According to rev-vdW-DF2, CH2C(O)CHC(CH2)O adsorbed on Mo(321) has a shortest bond from adsorbate C to surface Mo of 2.27 Å, a shortest bond from adsorbate O to surface Mo of 2.13 Å, a longest C-C bond length within the adsorbate of 1.45 Å and a C-O bond length within the adsorbate of 1.38 Å.